compound & symmetry & method & ΔH_f [eV atom⁻¹] & lab value \\
\hline
GaSbO4 (gallium antimonate) & #30 & r²SCAN+rVV10 & -1.9 & - \\
Ta2Pd3 & #47 & r2SCAN meta-GGA & -0.4 & - \\
MgSiAs2 (magnesium silicon arsenide) & #26 & r2SCAN meta-GGA & -0.4 & - \\
Sc2Zr2Al4C7 & #164 & r2SCAN meta-GGA & -0.5 & - \\
Nb4S9 & #160 & r²SCAN+rVV10 & -1.0 & - \\
Mg4Ti3O10 & #2 & HSE06 hybrid DFT & -3.0 & - \\
PbS2 (lead(IV) sulfide) & #205 & rev-vdW-DF2 & -0.3 & - \\
Ta2BC & #63 & r2SCAN meta-GGA & -0.7 & - \\
ScTc2 & #227 & r2SCAN meta-GGA & -0.3 & - \\
Nd3Y3Mg23 & R3m & r2SCAN meta-GGA & -0.1 & - \\
ScTaC2 & #166 & r2SCAN meta-GGA & -0.8 & - \\
Eu3GaO & #74 & r2SCAN meta-GGA & -1.5 & - \\
LiMgB3C3 & #167 & r2SCAN meta-GGA & -0.3 & - \\
SrY2HfSe6 & C2/m & r²SCAN+rVV10 & -2.0 & - \\
Cs2Ge2Se5 & P-43m & r²SCAN+rVV10 & -0.8 & - \\
K3Mg3H2F7 & #123 & HSE06 hybrid DFT & -2.7 & - \\
marcasite-type cobalt ditelluride & - & r2SCAN meta-GGA & -0.2 & formation enthalpy = -19.5 kcal/mol (measured at 603-723 K, corrected to 298 K with estimated heat capacity change, emf cell) \\
Hf2GeSiO8 & C2/m & r2SCAN meta-GGA & -3.1 & - \\
LaY3Hf3N8 & #36 & r2SCAN meta-GGA & -1.9 & - \\
MgTi3Ta2C6 & #12 & r2SCAN meta-GGA & -0.7 & - \\
Mg7Be8GaS16 & P2 & r²SCANh & -1.3 & - \\
CuCdZnTe3 & #12 & r²SCAN+rVV10 & -0.3 & - \\
Ta14W14O76Te & #146 & r²SCAN+rVV10 & -2.6 & - \\
Li11Mg2N5 & #194 & r2SCAN meta-GGA & -0.5 & - \\
LiZnAsS4 & #82 & r2SCAN meta-GGA & -0.6 & - \\
HfTaC2 & #141 & r2SCAN meta-GGA & -0.9 & - \\
PdGe2 & Pa-3 & r²SCAN+rVV10 & 0.0 & - \\
CuGaSi2P4 & Pc & r2SCAN meta-GGA & -0.3 & - \\
cesium tin(IV) iodide double perovskite & - & r²SCAN+rVV10 & -1.1 & - \\
BaCuAl3N4 & P-1 & HSE06 hybrid DFT & -1.0 & - \\
Ti3Cd2C2 & R-3m & SCAN & -0.7 & - \\
AgGaO2 & Pna21 & HSE06 hybrid DFT & -1.2 & - \\